Simulation summary

ordered CuS0.5Te0.5 [#8]; GGA-PBEsol; average distance from the Cu site to its first coordination shell 2.223 Å
Cu2H [#12]; GGA-PBE; average distance from the Cu site to its first coordination shell 1.908 Å
ordered CsCuBr2.5I0.5 [#42]; GGA-PBE (remark: doubtful); average distance from the Cu site to its first coordination shell 2.458 Å